Crystal	Symmetry	System	Method	Remark	DOS within ~0.2 eV of E$_F$ [states/eV per atom]
Hf$_4$MoGe$_3$	I4/mcm	(101) surface, slab thickness = 11.7 Å	r²SCAN	-	0.572
NbCo	P6$_3$/mmc	(10-10) surface, slab thickness = 8.6 Å	BEEF-vdW	-	1.298
TiRh$_6$Al$_5$	Cmmm	(010) surface, slab thickness = 19.0 Å	mBEEF	-	0.408
Nb$_4$ZnSnC$_2$	P-6m2	(11-20) surface, slab thickness = 6.3 Å	HSE06	-	0.531
NbIr2	I41/amd	(101) surface, 7.7 Å film	GGA-PBEsol	-	0.792
Ta$_2$NbWC$_3$	R3m	(11-20) surface, slab thickness = 4.6 Å	GGA-PBEsol	-	0.498
NbIr	P4/mmm	(101) surface, slab thickness = 9.1 Å	MS-B86bl	doubtful: the cells may differ in a second way, such as a distortion that only some of them made, so their differences needn't come from the stated change	0.873
Nb$_2$BAs	P6$_3$/mmc	(11-20) surface, slab thickness = 6.7 Å	r²SCAN	-	0.541